Simulation summary

When the dissociation of adsorbed Zn(C$_{2}$H$_{5}$)(acac) into adsorbed Zn(acac) and adsorbed C$_{2}$H$_{5}$ on Co(0001) (acac: acetylacetonate) is calculated with optB88-vdW//rev-vdW-DF2 (remark: this method puts whole depositions too far uphill; a bond is so stretched that an adsorbate may be little more than its pieces), the reaction energy at infinite separation of the adsorbed species is -0.37 eV.
When the reaction HI* → H* + I* on Rh(111) precovered with 1.9 (Cp) per nm² (1.57 nm² cell) is calculated with rev-vdW-DF2 (remark: this method missed its lab check on clean surfaces' barriers; the saddle is mainly another motion than the bond's breaking), the barrier height from the adsorbed reactant to the transition state is 0.04 eV and the E$_{a}$ of the reverse step, with the products adsorbed apart as the reference is 2.12 eV.